Computed values

In3O4 (C2/m, no. 12) / r²SCAN / volumetric mass density 5.52 g/cm3 / energy above the lowest-energy combination of other phases 135 meV/atom / crystal binding energy relative to isolated atoms 4.28 eV per atom
LaNdAl2O6 (I-42m, no. 121) / r²SCAN / volumetric mass density 6.69 g/cm3 / energy above the lowest-energy combination of other phases 4 meV/atom
CuMn(CO3)2 (P21/c) / r²SCAN+U / volumetric mass density 4.04 g/cm3 / energy above the lowest-energy combination of other phases 5 meV/atom
InVO4-V / r²SCAN / volumetric mass density 5.79 g/cm3 / energy above the lowest-energy combination of other phases 56 meV/atom / crystal binding energy relative to isolated atoms 5.28 eV per atom [measured: InVO4 (phase not stated): density = 4.61 g/cm³ (crystalline phase)]